Calculated properties

| crystal | space group | observed | method | result |
|---|---|---|---|---|
| Ca2NbVO6 | P21/c, #14 | - | r2SCAN+U shifted to the HSE06 gap | refractive index in the long-wavelength limit 2.21; optical dielectric constant 4.90; n(589 nm) 2.34; long-wavelength birefringence 0.049; birefringence Δn at 589 nm 0.087; direct absorption onset at α = 1 μm⁻¹ 2.65 eV |
| GdCu2O4 | I41/a, #88 | - | r2SCAN shifted to the HSE06 gap | refractive index in the long-wavelength limit 2.61; optical dielectric constant 6.83; n(589 nm) 3.60; long-wavelength birefringence 0.614; birefringence Δn at 589 nm 1.019; direct absorption onset at α = 1 μm⁻¹ 1.90 eV |
| Na3Ca3ReO8 | R-3m, #166 | - | r2SCAN shifted to the HSE06 gap | refractive index in the long-wavelength limit 1.95; optical dielectric constant 3.81; n(589 nm) 2.06; long-wavelength birefringence 0.073; birefringence Δn at 589 nm 0.083; Abbe value 8.4 |
| Lu3ScO6 | R-3 | - | r2SCAN shifted to the HSE06 gap | refractive index in the long-wavelength limit 1.94; optical dielectric constant 3.78; n(589 nm) 1.97; long-wavelength birefringence 0.004; birefringence Δn at 589 nm 0.004; Abbe value 47 |
| UHBrCl | R3m, #160 | - | r2SCAN+rVV10 shifted to the HSE06 gap | refractive index in the long-wavelength limit 2.13; optical dielectric constant 4.55; n(589 nm) 2.31; long-wavelength birefringence 0.213; birefringence Δn at 589 nm 0.389; direct absorption onset at α = 1 μm⁻¹ 2.34 eV |
| BiAlS3 | Ama2, #40 | - | r2SCAN shifted to the HSE06 gap with spin–orbit coupling | refractive index in the long-wavelength limit 2.71; optical dielectric constant 7.33; n(589 nm) 3.09; long-wavelength birefringence 0.090; birefringence Δn at 589 nm 0.149; direct absorption onset at α = 1 μm⁻¹ 2.36 eV |
| SrPb3Br8 | R-3m | - | r2SCAN+rVV10 shifted to the HSE06 gap | refractive index in the long-wavelength limit 2.07; optical dielectric constant 4.30; n(589 nm) 2.16; long-wavelength birefringence 0.088; birefringence Δn at 589 nm 0.099; Abbe value 17 |
| C9H9CrNO7 | Cc, #9 | - | r2SCAN+rVV10 shifted to the HSE06 gap | refractive index in the long-wavelength limit 1.80; optical dielectric constant 3.25; n(589 nm) 1.87; long-wavelength birefringence 0.117; birefringence Δn at 589 nm 0.153; Abbe value 15 |
| Sr2NiZrO6 | Fm-3m | - | r2SCAN+U shifted to the HSE06 gap | refractive index in the long-wavelength limit 2.42; optical dielectric constant 5.86; n(589 nm) 2.68; direct absorption onset at α = 1 μm⁻¹ 2.72 eV; calculated onset–gap separation (E_onset − E_gap) 0.47 eV; direct absorption onset at α = 10 μm⁻¹ 2.82 eV |
| Pb2MgBr6 | C2/m, #12 | - | r2SCAN+rVV10 shifted to the HSE06 gap | refractive index in the long-wavelength limit 2.19; optical dielectric constant 4.78; n(589 nm) 2.28; long-wavelength birefringence 0.040; birefringence Δn at 589 nm 0.047; Abbe value 17 |
| Ni2TiO4 | Fd-3m, #227 | - | r2SCAN+U shifted to the HSE06 gap | refractive index in the long-wavelength limit 2.12; optical dielectric constant 4.49; n(589 nm) 2.17; Abbe value 28; direct absorption onset at α = 1 μm⁻¹ 4.77 eV; calculated onset–gap separation (E_onset − E_gap) 0.82 eV |
| SrCuNi2F8 | Cmmm, #65 | - | r2SCAN+U shifted to the HSE06 gap | refractive index in the long-wavelength limit 1.48; optical dielectric constant 2.19; n(589 nm) 1.49; long-wavelength birefringence 0.056; birefringence Δn at 589 nm 0.060; Abbe value 75 |
| Hg2SIBr | C2/m, #12 | - | r2SCAN+rVV10 shifted to the HSE06 gap | refractive index in the long-wavelength limit 2.39; optical dielectric constant 5.70; n(589 nm) 2.63; long-wavelength birefringence 0.268; birefringence Δn at 589 nm 0.306; direct absorption onset at α = 1 μm⁻¹ 2.27 eV |
| Fr2KScI6 | Fm-3m, #225 | - | r2SCAN+rVV10 shifted to the HSE06 gap | refractive index in the long-wavelength limit 1.89; optical dielectric constant 3.59; n(589 nm) 1.97; Abbe value 16; direct absorption onset at α = 1 μm⁻¹ 3.75 eV; calculated onset–gap separation (E_onset − E_gap) 0.22 eV |
| Si2(CN2)N2 | Aea2 | - | r2SCAN shifted to the HSE06 gap | refractive index in the long-wavelength limit 1.83; optical dielectric constant 3.33; n(589 nm) 1.86; long-wavelength birefringence 0.442; birefringence Δn at 589 nm 0.484; Abbe value 35 |
| CaZnTi2O6 | C2/c, #15 | - | r2SCAN shifted to the HSE06 gap | refractive index in the long-wavelength limit 1.92; optical dielectric constant 3.69; n(589 nm) 1.96; long-wavelength birefringence 0.040; birefringence Δn at 589 nm 0.042; Abbe value 32 |
| C21H14BrFO2S | P-1 | - | r2SCAN+rVV10 shifted to the HSE06 gap | refractive index in the long-wavelength limit 1.90; optical dielectric constant 3.61; n(589 nm) 1.99; long-wavelength birefringence 0.450; birefringence Δn at 589 nm 0.577; Abbe value 11 |
| PbAs2O6 | P-31m, #162 | refractive index = 2.2 (at 589 nm) | r2SCAN shifted to the HSE06 gap | refractive index in the long-wavelength limit 2.00; optical dielectric constant 3.99; n(589 nm) 2.04; long-wavelength birefringence 0.025; birefringence Δn at 589 nm 0.031; Abbe value 31 |
| Li2Mg3TiO6 | C2/m | - | r2SCAN shifted to the HSE06 gap | refractive index in the long-wavelength limit 1.89; optical dielectric constant 3.59; n(589 nm) 1.93; long-wavelength birefringence 0.062; birefringence Δn at 589 nm 0.070; Abbe value 31 |
| GaAtCl | C2/m, #12 | - | r2SCAN+rVV10 shifted to the HSE06 gap | refractive index in the long-wavelength limit 2.20; optical dielectric constant 4.82; n(589 nm) 2.36; long-wavelength birefringence 0.343; birefringence Δn at 589 nm 0.462; direct absorption onset at α = 1 μm⁻¹ 2.50 eV |
| Cs2BaSnO4 | I-4 | - | r2SCAN+rVV10 shifted to the HSE06 gap | refractive index in the long-wavelength limit 1.77; optical dielectric constant 3.14; n(589 nm) 1.81; long-wavelength birefringence 0.042; birefringence Δn at 589 nm 0.045; Abbe value 33 |
| LaIBrF | R3m, #160 | - | r2SCAN shifted to the HSE06 gap with spin–orbit coupling | refractive index in the long-wavelength limit 1.99; optical dielectric constant 3.94; n(589 nm) 2.05; long-wavelength birefringence 0.023; birefringence Δn at 589 nm 0.025; Abbe value 22 |
| LiSr2NTe | P4/mmm | - | r2SCAN shifted to the HSE06 gap | refractive index in the long-wavelength limit 2.49; optical dielectric constant 6.18; n(589 nm) 2.63; long-wavelength birefringence 0.203; birefringence Δn at 589 nm 0.073; direct absorption onset at α = 1 μm⁻¹ 0.99 eV |
| SrGa4O7 | Pmn21, #31 | - | r2SCAN shifted to the HSE06 gap | refractive index in the long-wavelength limit 1.73; optical dielectric constant 3.01; n(589 nm) 1.76; long-wavelength birefringence 0.022; birefringence Δn at 589 nm 0.022; Abbe value 39 |
| GaAl3Sb4 | P-43m | - | r2SCAN+rVV10 shifted to the HSE06 gap | refractive index in the long-wavelength limit 3.25; optical dielectric constant 10.6; n(589 nm) 3.89; direct absorption onset at α = 1 μm⁻¹ 1.46 eV; calculated onset–gap separation (E_onset − E_gap) 0.33 eV; direct absorption onset at α = 10 μm⁻¹ 2.52 eV |
| Rb3Nd2SmO6 | C2/m | - | r2SCAN shifted to the HSE06 gap | refractive index in the long-wavelength limit 1.85; optical dielectric constant 3.44; n(589 nm) 1.89; long-wavelength birefringence 0.079; birefringence Δn at 589 nm 0.086; Abbe value 36 |
| RbSeBr3 | P1, #1 | - | r2SCAN+rVV10 shifted to the HSE06 gap | refractive index in the long-wavelength limit 2.28; optical dielectric constant 5.21; n(589 nm) 2.52; long-wavelength birefringence 0.365; birefringence Δn at 589 nm 0.516; direct absorption onset at α = 1 μm⁻¹ 2.87 eV |
| Cs2RbBiCl6 | P21/c, #14 | - | r2SCAN shifted to the HSE06 gap with spin–orbit coupling | refractive index in the long-wavelength limit 1.76; optical dielectric constant 3.10; n(589 nm) 1.81; long-wavelength birefringence 0.013; birefringence Δn at 589 nm 0.014; Abbe value 18 |
| Rb3NaPu2O9 | P-3m1 | - | r2SCAN shifted to the HSE06 gap | refractive index in the long-wavelength limit 2.18; optical dielectric constant 4.74; n(589 nm) 2.35; long-wavelength birefringence 0.007; birefringence Δn at 589 nm 0.014; Abbe value 7.3 |
| LuCrOS2 | C2/m | - | r2SCAN shifted to the HSE06 gap | refractive index in the long-wavelength limit 2.81; optical dielectric constant 7.89; n(589 nm) 3.18; long-wavelength birefringence 0.290; birefringence Δn at 589 nm 0.499; direct absorption onset at α = 1 μm⁻¹ 2.25 eV |
| Ba2Mg3H10 | C2/m | - | r2SCAN shifted to the HSE06 gap | refractive index in the long-wavelength limit 1.96; optical dielectric constant 3.85; n(589 nm) 2.03; long-wavelength birefringence 0.015; birefringence Δn at 589 nm 0.018; Abbe value 20 |
| BaCrF5 | C2/c | - | r2SCAN+U shifted to the HSE06 gap | refractive index in the long-wavelength limit 1.47; optical dielectric constant 2.16; n(589 nm) 1.48; long-wavelength birefringence 0.032; birefringence Δn at 589 nm 0.033; Abbe value 72 |